Relaxed structures from a DFT study of P at the coincidence interface of Ru(0001) with Ti(0001)

They can include metastable forms and reference structures, such as a clean host or a free molecule. Learned potentials proposed many of the starting structures, and made any amorphous part.

A periodic cell (PRu95Ti52), relaxed in r2SCAN with the first 29 atoms held:
148
Lattice="10.8168 0 0 -5.4084 9.3676 0 -5.4084 3.1225 21.8611" pbc="T T T"
Ti -4.581 6.018 18.827
Ti 5.49 3.174 18.908
Ti -2.504 3.744 18.884
Ti 0.239 4.628 18.886
Ti 3.228 5.356 18.884
Ti -1.746 6.794 18.908
Ti 1.175 7.486 18.897
Ti -6.671 8.085 18.908
Ti -3.651 8.953 18.884
Ti -0.779 9.666 18.897
Ti -8.731 10.269 18.897
Ti -5.787 10.888 18.886
Ti -2.787 11.906 18.886
Ru 3.575 4.398 21.034
Ru -4.574 4.484 21.018
Ru -1.848 4.523 21.034
Ru -5.912 6.779 21.018
Ru -3.257 6.791 21.018
Ru -0.455 6.775 21.002
Ru 2.245 6.794 21.012
Ru -4.653 9.132 21.034
Ru -1.913 9.085 21.012
Ru 0.827 9.14 21.046
Ru -7.3 9.213 21.002
Ru -0.58 11.433 21.002
Ru -8.667 11.541 21.012
Ru 0.93 4.431 21.095
Ru -3.303 11.407 21.095
Ru -5.962 11.584 21.095
Ru -0.51 2.108 1.32
Ru 2.197 2.113 1.32
Ru 4.92 2.113 1.34
Ru 7.627 2.118 1.347
Ru 3.561 4.437 1.315
Ru -1.851 4.474 1.311
Ru 0.843 4.456 1.325
Ru 6.27 4.452 1.315
Ru -3.22 6.812 1.313
Ru -0.52 6.812 1.342
Ru 2.192 6.771 1.349
Ru 4.889 6.782 1.311
Ru -4.588 9.134 1.312
Ru 3.539 9.117 1.344
Ru 0.842 9.136 1.365
Ru -1.881 9.152 1.35
Ru 0.857 1.327 3.433
Ru 3.554 1.333 3.438
Ru 8.978 1.323 3.438
Ru -0.49 3.668 3.431
Ru 2.21 3.67 3.434
Ru 4.917 3.673 3.428
Ru 7.63 3.676 3.43
Ru -1.85 6.012 3.43
Ru 0.851 6.007 3.45
Ru 3.561 6.004 3.436
Ru 6.265 6.015 3.433
Ru -3.211 8.359 3.435
Ru 4.912 8.352 3.429
Ru 6.27 1.332 3.451
Ru 2.209 8.343 3.463
Ru -0.506 8.354 3.464
Ru -0.481 2.104 5.588
Ru 2.222 2.111 5.593
Ru 4.918 2.087 5.57
Ru 7.623 2.092 5.58
Ru -1.813 4.449 5.567
Ru 0.88 4.445 5.597
Ru 6.28 4.446 5.558
Ru 3.566 4.461 5.578
Ru -3.171 6.788 5.566
Ru -0.475 6.783 5.601
Ru 2.227 6.791 5.605
Ru 4.913 6.803 5.565
Ru -4.534 9.136 5.592
Ru -1.838 9.13 5.602
Ru 0.866 9.134 5.596
Ru 3.574 9.139 5.598
Ru -1.847 1.339 7.702
Ru 0.887 1.322 7.705
Ru 3.577 1.307 7.711
Ru 6.262 1.32 7.716
Ru 4.908 3.64 7.656
Ru -3.155 3.655 7.653
Ru -0.45 3.658 7.697
Ru 2.266 3.684 7.719
Ru -4.531 6.033 7.655
Ru -1.8 5.982 7.695
Ru 0.905 6.003 7.723
Ru 3.599 6.032 7.711
Ru -3.174 8.311 7.695
Ru -0.474 8.333 7.724
Ru -5.879 8.367 7.694
Ru 2.233 8.36 7.728
P 6.253 4.43 9.392
Ru -0.445 2.068 9.85
Ru 2.219 2.119 9.856
Ru 4.852 2.085 9.914
Ru 7.539 2.146 9.891
Ru -1.754 4.344 9.864
Ru 0.924 4.419 9.902
Ru 3.714 4.537 9.93
Ru -3.129 6.628 9.87
Ru -0.431 6.727 9.865
Ru 2.297 6.828 9.886
Ru 5.018 6.888 9.884
Ru -1.831 9.059 9.889
Ru 0.863 9.137 9.854
Ru -4.455 9.152 9.861
Ru 3.601 9.188 9.879
Ti -4.359 4.403 11.736
Ti -2.183 2.203 11.993
Ti 0.599 2.926 12.021
Ti 3.517 3.576 12.036
Ti -1.438 5.262 12.004
Ti 1.434 5.801 11.994
Ti 4.232 6.461 12.049
Ti -3.547 7.4 12.003
Ti -0.563 8.041 11.989
Ti 2.32 8.681 11.993
Ti -5.628 9.363 11.994
Ti -2.605 10.199 11.985
Ti 0.365 10.815 12.036
Ti 5.314 3.205 14.249
Ti -2.662 3.884 14.244
Ti -4.68 6.005 14.238
Ti 2.35 2.446 14.335
Ti 0.272 4.587 14.312
Ti 3.157 5.313 14.337
Ti -1.772 6.807 14.306
Ti 1.128 7.488 14.269
Ti -6.772 8.206 14.297
Ti -3.866 8.968 14.314
Ti -0.961 9.665 14.298
Ti 1.981 10.346 14.324
Ti -5.945 11.075 14.331
Ti -4.203 4.341 16.537
Ti 0.776 2.913 16.633
Ti 3.739 3.631 16.58
Ti -1.364 5.091 16.561
Ti 1.572 5.785 16.606
Ti -6.306 6.495 16.56
Ti -3.407 7.263 16.556
Ti -0.474 7.965 16.612
Ti 2.441 8.649 16.615
Ti -5.49 9.358 16.587
Ti -2.569 10.126 16.608
Ti 0.355 10.863 16.605
Ti -7.534 11.579 16.594

A periodic cell (PRu96Ti52), relaxed in r2SCAN with the first 29 atoms held:
149
Lattice="10.8168 0 0 -5.4084 9.3676 0 -5.4084 3.1225 21.8611" pbc="T T T"
Ti -4.581 6.018 18.827
Ti 5.49 3.174 18.908
Ti -2.504 3.744 18.884
Ti 0.239 4.628 18.886
Ti 3.228 5.356 18.884
Ti -1.746 6.794 18.908
Ti 1.175 7.486 18.897
Ti -6.671 8.085 18.908
Ti -3.651 8.953 18.884
Ti -0.779 9.666 18.897
Ti -8.731 10.269 18.897
Ti -5.787 10.888 18.886
Ti -2.787 11.906 18.886
Ru 3.575 4.398 21.034
Ru -4.574 4.484 21.018
Ru -1.848 4.523 21.034
Ru -5.912 6.779 21.018
Ru -3.257 6.791 21.018
Ru -0.455 6.775 21.002
Ru 2.245 6.794 21.012
Ru -4.653 9.132 21.034
Ru -1.913 9.085 21.012
Ru 0.827 9.14 21.046
Ru -7.3 9.213 21.002
Ru -0.58 11.433 21.002
Ru -8.667 11.541 21.012
Ru 0.93 4.431 21.095
Ru -3.303 11.407 21.095
Ru -5.962 11.584 21.095
Ru -0.535 2.106 1.31
Ru 2.171 2.11 1.314
Ru 4.892 2.11 1.331
Ru 7.6 2.117 1.342
Ru 3.531 4.434 1.306
Ru 6.241 4.447 1.302
Ru -1.88 4.471 1.3
Ru 0.814 4.454 1.315
Ru -3.247 6.809 1.305
Ru -0.546 6.809 1.332
Ru 2.163 6.768 1.343
Ru 4.862 6.777 1.306
Ru -4.617 9.132 1.306
Ru -1.908 9.15 1.338
Ru 3.509 9.114 1.335
Ru 0.815 9.134 1.359
Ru 0.808 1.325 3.421
Ru 3.508 1.329 3.434
Ru 6.22 1.331 3.448
Ru 8.927 1.326 3.426
Ru -0.549 3.664 3.419
Ru 2.159 3.664 3.425
Ru 4.855 3.665 3.413
Ru 7.58 3.667 3.418
Ru -1.895 6.005 3.411
Ru 0.802 6.003 3.432
Ru 3.508 5.994 3.424
Ru 6.215 6.003 3.418
Ru 2.155 8.334 3.444
Ru 4.861 8.344 3.416
Ru -3.256 8.357 3.413
Ru -0.557 8.353 3.447
Ru 6.194 4.403 5.516
Ru -3.222 6.792 5.524
Ru 4.848 6.785 5.54
Ru 3.479 9.139 5.54
Ru -0.554 2.099 5.569
Ru 2.147 2.098 5.577
Ru 4.837 2.093 5.583
Ru 7.559 2.096 5.58
Ru -1.904 4.431 5.568
Ru 0.79 4.438 5.565
Ru 3.495 4.449 5.582
Ru -0.545 6.779 5.579
Ru 2.159 6.793 5.596
Ru -4.594 9.133 5.554
Ru -1.913 9.121 5.583
Ru 0.793 9.125 5.583
Ru -4.532 5.936 7.551
Ru -5.983 8.431 7.611
Ru -1.931 1.319 7.693
Ru 0.787 1.298 7.684
Ru 3.477 1.294 7.703
Ru 6.177 1.329 7.697
Ru -0.577 3.645 7.696
Ru 4.808 3.648 7.671
Ru -3.303 3.657 7.67
Ru 2.11 3.654 7.661
Ru -1.899 5.982 7.665
Ru 0.8 5.985 7.675
Ru 3.513 6.023 7.727
Ru -3.258 8.313 7.666
Ru -0.57 8.331 7.706
Ru 2.148 8.364 7.71
P -5.43 7.011 9.275
Ru -0.551 2.075 9.847
Ru 2.094 2.097 9.841
Ru -1.96 4.354 9.84
Ru 3.355 4.408 9.811
Ru 6.056 4.45 9.817
Ru -0.561 6.715 9.838
Ru 2.017 6.856 9.847
Ru 0.768 9.159 9.822
Ru 4.75 2.104 9.856
Ru 7.454 2.132 9.887
Ru 0.734 4.421 9.859
Ru -3.183 6.655 9.909
Ru -4.565 9.112 9.948
Ru -1.936 9.051 9.871
Ru 3.473 9.193 9.903
Ti 4.085 6.567 11.088
Ti -0.428 8.115 11.928
Ti -2.002 2.193 11.967
Ti 0.848 3.009 12.038
Ti 3.897 3.685 11.977
Ti -3.997 4.447 12.024
Ti -1.283 5.238 12.02
Ti 1.469 5.831 12.03
Ti 2.351 8.772 11.996
Ti -5.511 9.427 12.035
Ti -2.502 10.276 11.989
Ti 0.469 10.953 12.037
Ti -3.307 7.487 12.077
Ru -5.601 6.394 13.079
Ti 2.551 2.517 14.307
Ti 5.43 3.312 14.315
Ti -2.4 3.766 14.326
Ti 3.262 5.333 14.285
Ti -1.504 6.912 14.298
Ti 1.228 7.581 14.302
Ti -6.688 8.306 14.336
Ti -3.744 8.951 14.338
Ti -0.821 9.697 14.266
Ti 2.117 10.423 14.312
Ti -5.74 11.092 14.324
Ti 0.418 4.613 14.352
Ti -4.07 5.964 14.651
Ti -6.244 6.503 16.517
Ti 0.851 2.928 16.634
Ti 3.812 3.675 16.594
Ti -1.325 5.151 16.558
Ti 1.67 5.813 16.603
Ti -0.363 7.989 16.639
Ti 2.525 8.67 16.63
Ti -5.374 9.351 16.609
Ti -2.493 10.183 16.602
Ti 0.428 10.859 16.602
Ti -7.393 11.527 16.62
Ti -4.056 4.196 16.659
Ti -3.181 7.395 16.666

A periodic cell (PRu96Ti52), relaxed in r2SCAN with the first 29 atoms held:
149
Lattice="10.8168 0 0 -5.4084 9.3676 0 -5.4084 3.1225 21.8611" pbc="T T T"
Ti -4.581 6.018 18.827
Ti 5.49 3.174 18.908
Ti -2.504 3.744 18.884
Ti 0.239 4.628 18.886
Ti 3.228 5.356 18.884
Ti -1.746 6.794 18.908
Ti 1.175 7.486 18.897
Ti -6.671 8.085 18.908
Ti -3.651 8.953 18.884
Ti -0.779 9.666 18.897
Ti -8.731 10.269 18.897
Ti -5.787 10.888 18.886
Ti -2.787 11.906 18.886
Ru 3.575 4.398 21.034
Ru -4.574 4.484 21.018
Ru -1.848 4.523 21.034
Ru -5.912 6.779 21.018
Ru -3.257 6.791 21.018
Ru -0.455 6.775 21.002
Ru 2.245 6.794 21.012
Ru -4.653 9.132 21.034
Ru -1.913 9.085 21.012
Ru 0.827 9.14 21.046
Ru -7.3 9.213 21.002
Ru -0.58 11.433 21.002
Ru -8.667 11.541 21.012
Ru 0.93 4.431 21.095
Ru -3.303 11.407 21.095
Ru -5.962 11.584 21.095
Ru -0.529 2.103 1.318
Ru 2.177 2.105 1.324
Ru 4.899 2.108 1.34
Ru 7.607 2.115 1.344
Ru 0.822 4.45 1.319
Ru 3.54 4.429 1.312
Ru 6.248 4.445 1.307
Ru -1.872 4.469 1.309
Ru -3.242 6.807 1.307
Ru -0.542 6.807 1.339
Ru 2.171 6.765 1.346
Ru 4.868 6.773 1.307
Ru -4.607 9.128 1.311
Ru -1.902 9.147 1.348
Ru 3.518 9.111 1.342
Ru 0.823 9.133 1.362
Ru 0.819 1.317 3.429
Ru 3.52 1.325 3.439
Ru 8.94 1.316 3.431
Ru -0.532 3.66 3.432
Ru 2.171 3.658 3.431
Ru 4.879 3.663 3.426
Ru 7.588 3.668 3.429
Ru -1.891 6.004 3.423
Ru 0.812 5.995 3.436
Ru 3.526 5.988 3.432
Ru 6.228 5.998 3.433
Ru -3.249 8.347 3.433
Ru 4.877 8.336 3.423
Ru 6.235 1.327 3.452
Ru -0.544 8.348 3.452
Ru 2.173 8.335 3.45
Ru -0.53 2.089 5.574
Ru 2.163 2.088 5.593
Ru 4.865 2.083 5.589
Ru 7.574 2.088 5.586
Ru -1.888 4.428 5.578
Ru 0.817 4.435 5.584
Ru 3.509 4.426 5.586
Ru 6.216 4.422 5.573
Ru -3.231 6.772 5.566
Ru -0.529 6.774 5.581
Ru 2.17 6.779 5.577
Ru 4.872 6.774 5.561
Ru -4.586 9.121 5.582
Ru -1.889 9.115 5.589
Ru 0.816 9.12 5.584
Ru 3.522 9.129 5.579
Ru -1.895 1.331 7.695
Ru 0.813 1.295 7.715
Ru 3.498 1.285 7.717
Ru 6.218 1.31 7.712
Ru -3.264 3.643 7.679
Ru -0.547 3.645 7.686
Ru 2.156 3.636 7.708
Ru 4.841 3.633 7.691
Ru -4.575 5.972 7.673
Ru -1.873 5.978 7.671
Ru 0.836 6.003 7.691
Ru 3.518 5.989 7.677
Ru -5.94 8.343 7.659
Ru -3.234 8.309 7.695
Ru -0.535 8.322 7.708
Ru 2.172 8.35 7.705
Ru 4.909 6.733 9.736
Ru 4.825 2.045 9.841
Ru -1.931 4.366 9.842
Ru 0.764 4.436 9.813
Ru 6.104 4.42 9.817
Ru -3.199 6.655 9.819
Ru 2.208 6.804 9.844
Ru -4.563 9.104 9.835
Ru 0.804 9.115 9.845
Ru 3.544 9.163 9.812
Ru -0.493 2.122 9.856
Ru 2.129 2.066 9.918
Ru 7.53 2.095 9.895
Ru 3.415 4.476 9.883
Ru -0.503 6.738 9.856
Ru -1.891 9.036 9.85
P -5.982 8.167 11.567
Ti 4.055 3.371 11.939
Ti -1.931 2.302 12
Ti 1.2 3.324 12.013
Ti -3.906 4.376 12.011
Ti -1.261 5.273 11.965
Ti 1.524 5.965 12.007
Ti -3.535 7.501 12.023
Ti -0.438 8.073 12.019
Ti 2.429 8.739 11.966
Ti -2.308 10.192 11.999
Ti 4.363 5.943 12.101
Ti 0.653 10.863 12.057
Ti -5.056 10.205 12.154
Ti -6.478 8.218 14.035
Ti 2.537 2.403 14.331
Ti 5.475 3.23 14.294
Ti -2.482 3.908 14.345
Ti -4.53 5.993 14.292
Ti -1.682 6.827 14.274
Ti 1.348 7.563 14.306
Ti -3.617 9.005 14.332
Ti -0.735 9.735 14.303
Ti 2.244 10.409 14.315
Ti 0.376 4.755 14.355
Ti 3.195 5.211 14.393
Ti -5.763 11.281 14.463
Ti -6.269 6.547 16.511
Ti -5.412 9.335 16.538
Ti 0.895 2.996 16.631
Ti 3.831 3.626 16.588
Ti -4.133 4.355 16.6
Ti -1.291 5.131 16.586
Ti 1.635 5.822 16.639
Ti -3.325 7.271 16.568
Ti -0.418 7.975 16.596
Ti 2.588 8.682 16.583
Ti -2.492 10.147 16.624
Ti 0.468 10.857 16.613
Ti -7.467 11.605 16.646

A periodic cell (PRu95Ti52), relaxed in r2SCAN with the first 29 atoms held:
148
Lattice="10.8168 0 0 -5.4084 9.3676 0 -5.4084 3.1225 21.8611" pbc="T T T"
Ti -4.581 6.018 18.827
Ti 5.49 3.174 18.908
Ti -2.504 3.744 18.884
Ti 0.239 4.628 18.886
Ti 3.228 5.356 18.884
Ti -1.746 6.794 18.908
Ti 1.175 7.486 18.897
Ti -6.671 8.085 18.908
Ti -3.651 8.953 18.884
Ti -0.779 9.666 18.897
Ti -8.731 10.269 18.897
Ti -5.787 10.888 18.886
Ti -2.787 11.906 18.886
Ru 3.575 4.398 21.034
Ru -4.574 4.484 21.018
Ru -1.848 4.523 21.034
Ru -5.912 6.779 21.018
Ru -3.257 6.791 21.018
Ru -0.455 6.775 21.002
Ru 2.245 6.794 21.012
Ru -4.653 9.132 21.034
Ru -1.913 9.085 21.012
Ru 0.827 9.14 21.046
Ru -7.3 9.213 21.002
Ru -0.58 11.433 21.002
Ru -8.667 11.541 21.012
Ru 0.93 4.431 21.095
Ru -3.303 11.407 21.095
Ru -5.962 11.584 21.095
Ru -0.522 2.105 1.332
Ru 2.184 2.109 1.323
Ru 4.907 2.111 1.343
Ru 7.614 2.118 1.348
Ru 3.546 4.433 1.312
Ru 6.257 4.448 1.309
Ru -1.867 4.471 1.314
Ru 0.828 4.453 1.323
Ru -3.234 6.807 1.312
Ru -0.535 6.81 1.341
Ru 2.179 6.768 1.35
Ru 4.876 6.777 1.31
Ru -4.603 9.13 1.313
Ru -1.895 9.15 1.35
Ru 3.526 9.115 1.344
Ru 0.828 9.135 1.363
Ru 0.831 1.321 3.438
Ru 3.532 1.333 3.437
Ru 8.951 1.323 3.442
Ru -0.519 3.664 3.436
Ru 2.184 3.664 3.441
Ru 4.893 3.67 3.435
Ru 7.601 3.67 3.443
Ru -1.878 6.006 3.428
Ru 0.827 6.002 3.439
Ru 3.539 5.994 3.44
Ru 6.24 6.005 3.443
Ru -3.236 8.349 3.433
Ru 4.89 8.343 3.436
Ru 6.245 1.332 3.453
Ru -0.531 8.35 3.456
Ru 2.187 8.339 3.453
Ru -0.515 2.097 5.601
Ru 2.18 2.097 5.588
Ru 4.876 2.088 5.592
Ru 7.586 2.099 5.593
Ru -1.861 4.429 5.59
Ru 0.84 4.441 5.587
Ru 3.526 4.437 5.592
Ru 6.243 4.431 5.576
Ru -3.206 6.775 5.576
Ru -0.511 6.778 5.592
Ru 2.187 6.792 5.596
Ru 4.89 6.792 5.576
Ru -4.569 9.124 5.583
Ru -1.869 9.125 5.595
Ru 0.834 9.125 5.587
Ru 3.54 9.137 5.583
Ru -1.89 1.348 7.724
Ru 0.826 1.301 7.739
Ru 3.514 1.298 7.707
Ru 6.211 1.31 7.701
Ru 4.869 3.643 7.677
Ru -3.236 3.652 7.702
Ru -0.496 3.652 7.709
Ru 2.191 3.659 7.716
Ru -4.564 5.993 7.663
Ru -1.843 5.962 7.686
Ru 0.86 6.02 7.693
Ru 3.546 6.013 7.681
Ru -3.195 8.31 7.674
Ru -0.51 8.326 7.72
Ru -5.918 8.355 7.677
Ru 2.212 8.364 7.707
P -0.488 1.987 9.724
Ru 6.16 4.437 9.779
Ru -3.165 6.618 9.842
Ru 4.968 6.828 9.776
Ru 0.838 9.116 9.829
Ru 2.11 2.102 9.921
Ru 4.785 2.093 9.886
Ru 7.431 2.103 9.907
Ru -1.815 4.233 9.93
Ru 0.887 4.507 9.877
Ru 3.51 4.487 9.851
Ru -0.482 6.721 9.863
Ru 2.25 6.838 9.887
Ru -4.451 9 9.858
Ru -1.858 9.056 9.882
Ru 3.62 9.216 9.906
Ti -2.059 2.181 11.924
Ti 0.716 3.005 11.909
Ti -5.495 9.457 11.941
Ti 3.773 3.617 12.021
Ti -4.037 4.364 12.011
Ti -1.296 5.274 11.993
Ti 1.567 5.821 12.02
Ti 4.422 6.463 12.004
Ti -3.393 7.438 12.022
Ti -0.451 8.07 11.977
Ti 2.408 8.693 11.979
Ti -2.504 10.234 11.982
Ti 0.44 10.851 12.021
Ti 2.433 2.486 14.296
Ti 5.384 3.185 14.292
Ti -2.482 3.864 14.292
Ti 0.378 4.614 14.311
Ti 3.276 5.35 14.316
Ti -4.589 6.057 14.268
Ti -1.691 6.804 14.285
Ti 1.215 7.52 14.277
Ti -6.664 8.234 14.255
Ti -3.775 8.982 14.308
Ti -0.873 9.683 14.281
Ti 2.075 10.399 14.283
Ti -5.838 11.105 14.287
Ti 0.817 2.916 16.614
Ti 3.768 3.647 16.575
Ti -4.147 4.347 16.559
Ti -1.302 5.113 16.572
Ti 1.63 5.792 16.604
Ti -6.267 6.514 16.556
Ti -3.346 7.274 16.566
Ti -0.442 7.969 16.608
Ti 2.494 8.666 16.602
Ti -5.445 9.364 16.573
Ti -2.519 10.155 16.598
Ti 0.414 10.849 16.608
Ti -7.481 11.568 16.594

A periodic cell (PRu96Ti52), relaxed in r2SCAN with the first 29 atoms held:
149
Lattice="10.8168 0 0 -5.4084 9.3676 0 -5.4084 3.1225 21.8611" pbc="T T T"
Ti -4.581 6.018 18.827
Ti 5.49 3.174 18.908
Ti -2.504 3.744 18.884
Ti 0.239 4.628 18.886
Ti 3.228 5.356 18.884
Ti -1.746 6.794 18.908
Ti 1.175 7.486 18.897
Ti -6.671 8.085 18.908
Ti -3.651 8.953 18.884
Ti -0.779 9.666 18.897
Ti -8.731 10.269 18.897
Ti -5.787 10.888 18.886
Ti -2.787 11.906 18.886
Ru 3.575 4.398 21.034
Ru -4.574 4.484 21.018
Ru -1.848 4.523 21.034
Ru -5.912 6.779 21.018
Ru -3.257 6.791 21.018
Ru -0.455 6.775 21.002
Ru 2.245 6.794 21.012
Ru -4.653 9.132 21.034
Ru -1.913 9.085 21.012
Ru 0.827 9.14 21.046
Ru -7.3 9.213 21.002
Ru -0.58 11.433 21.002
Ru -8.667 11.541 21.012
Ru 0.93 4.431 21.095
Ru -3.303 11.407 21.095
Ru -5.962 11.584 21.095
Ru -0.529 2.103 1.318
Ru 2.178 2.106 1.32
Ru 4.902 2.108 1.341
Ru 7.608 2.114 1.346
Ru 3.54 4.429 1.31
Ru 6.249 4.445 1.308
Ru -1.872 4.469 1.308
Ru 0.821 4.45 1.318
Ru -3.241 6.807 1.311
Ru -0.541 6.808 1.338
Ru 2.171 6.765 1.345
Ru 4.869 6.774 1.307
Ru -4.609 9.129 1.308
Ru -1.901 9.148 1.346
Ru 3.519 9.112 1.34
Ru 0.823 9.134 1.361
Ru 0.819 1.319 3.433
Ru 3.521 1.327 3.437
Ru 8.941 1.316 3.436
Ru -0.531 3.659 3.432
Ru 2.168 3.66 3.43
Ru 4.879 3.663 3.426
Ru 7.59 3.666 3.43
Ru -1.889 6.004 3.422
Ru 0.812 5.997 3.434
Ru 3.521 5.992 3.429
Ru 6.229 6.001 3.428
Ru -3.245 8.348 3.431
Ru 2.175 8.336 3.447
Ru 4.876 8.338 3.425
Ru 6.235 1.327 3.452
Ru -0.543 8.347 3.45
Ru -0.533 2.091 5.588
Ru 2.165 2.093 5.585
Ru 4.865 2.088 5.591
Ru 7.576 2.087 5.593
Ru -1.886 4.426 5.572
Ru 0.815 4.435 5.588
Ru 3.508 4.434 5.569
Ru 6.222 4.421 5.564
Ru -3.23 6.774 5.568
Ru -0.532 6.775 5.587
Ru 2.164 6.785 5.593
Ru 4.868 6.781 5.556
Ru -4.583 9.122 5.571
Ru -1.883 9.116 5.594
Ru 0.815 9.12 5.584
Ru 3.522 9.128 5.589
Ru -4.593 5.976 7.637
Ru -1.897 1.314 7.713
Ru 0.818 1.296 7.702
Ru 3.509 1.29 7.708
Ru 6.21 1.316 7.718
Ru -3.249 3.633 7.685
Ru -0.545 3.646 7.699
Ru 2.163 3.647 7.698
Ru 4.836 3.642 7.677
Ru -1.877 5.967 7.674
Ru 0.82 5.998 7.705
Ru 3.505 5.999 7.676
Ru -3.226 8.31 7.691
Ru -0.537 8.317 7.712
Ru -5.933 8.356 7.671
Ru 2.176 8.355 7.705
Ru 4.848 6.803 9.707
Ru 4.798 2.097 9.846
Ru 0.792 4.422 9.847
Ru 6.186 4.35 9.771
Ru 3.413 4.497 9.848
Ru -3.238 6.701 9.789
Ru -4.532 9.106 9.831
Ru 0.802 9.118 9.811
Ru -0.512 2.091 9.851
Ru 2.135 2.095 9.878
Ru 7.53 2.074 9.913
Ru -1.921 4.33 9.863
Ru -0.542 6.728 9.877
Ru 2.187 6.844 9.87
Ru -1.869 9.059 9.887
Ru 3.591 9.129 9.893
P -4.814 5.869 11.495
Ti -1.806 2.122 12.034
Ti 4.093 3.822 12.004
Ti -1.208 5.196 12.001
Ti 1.522 5.782 12.016
Ti -3.138 7.6 12.007
Ti -0.363 8.046 12.01
Ti 2.352 8.91 12.006
Ti -2.4 10.344 12.004
Ti 0.417 10.846 11.998
Ti 0.969 3.028 12.058
Ti 3.98 6.913 12.082
Ti -5.368 9.487 12.051
Ti -3.686 3.928 12.161
Ti -4.644 6.056 13.973
Ti 2.594 2.53 14.314
Ti 5.417 3.137 14.33
Ti 3.263 5.337 14.321
Ti -1.62 6.748 14.3
Ti 1.333 7.526 14.289
Ti -3.678 9.003 14.325
Ti -0.789 9.634 14.294
Ti 2.079 10.506 14.307
Ti -2.301 3.868 14.407
Ti 0.429 4.663 14.357
Ti -6.668 8.412 14.35
Ti -5.673 11.119 14.369
Ti -4.137 4.405 16.518
Ti -6.207 6.515 16.512
Ti -3.351 7.223 16.526
Ti 0.868 2.944 16.634
Ti 3.793 3.67 16.599
Ti -1.241 5.125 16.629
Ti 1.671 5.822 16.628
Ti -0.424 7.964 16.613
Ti 2.492 8.693 16.625
Ti -5.386 9.377 16.621
Ti -2.478 10.159 16.601
Ti 0.436 10.857 16.622
Ti -7.445 11.533 16.618
